First-principles data

Formula, Case, Functional, Remark, r_rms of the extra electron's orbital in the relaxed anion [Å]
gaseous Ga(CF3)2, name: bis(trifluoromethyl)gallium, ωB97M-V//ωB97X-D3(BJ), -, 1.9
gaseous SiMe2(OSiMe3), name: dimethyl(trimethylsiloxo)silicon, ωB97M-V//ωB97X-D3(BJ), -, 1.9
gaseous Ir(Me-amd)(C2H4)2, "name: (N,N'-dimethylacetamidinato)bis(ethylene)iridium", ωB97M-V//ωB97X-D3(BJ), -, 1.7
gaseous GeF(NH2)3, name: triaminofluorogermane, ωB97M-V//ωB97X-D3(BJ), the ion is at best metastable, 2.0
gaseous SiOClBr, name: bromochlorooxosilicon, ωB97M-V//ωB97X-D3(BJ), -, 2.0
gaseous ZnMe(GeH3), name: (germyl)(methyl)zinc, ωB97M-V//ωB97X-D3(BJ), -, 2.7
gaseous RuBr2(CO)3, name: dibromotricarbonylruthenium, ωB97M-V//ωB97X-D3(BJ), -, 1.9
gaseous GaMe2(nBu), name: butyldimethylgallium, ωB97M-V//ωB97X-D3(BJ), the ion is at best metastable, 2.4
gaseous InMe3, name: trimethylindium (TMIn), ωB97M-V//ωB97X-D3(BJ), -, 2.4